{"compound": "the product complex of the gas-phase protolysis Sc(Me-amd)3 + H2O2 → Sc(Me-amd)2(OOH) + HMe-amd", "system": "singlet; HMe-amd: N,N'-dimethylacetamidine, Me-amd: N,N'-dimethylacetamidinate", "method": "ωB97X-D3(BJ)", "H-N distance (bond that the reaction forms) [Å]": 1.03, "H-N Mayer bond order (bond that the reaction forms)": 0.89}